When Ti(In) in rhombohedral IGZO (R3m, No. 160) is calculated with DD-RSH-CAM, the distance from the Ti atom to its nearest neighbour, O (charge +1) is 1.95 Å, the displacement of the Ti atom from the lattice site (charge +1) is 0.06 Å, the distance from the Ti atom to its nearest neighbour, O (charge 0) is 2.10 Å and the displacement of the Ti atom from the lattice site (charge 0) is 0.01 Å.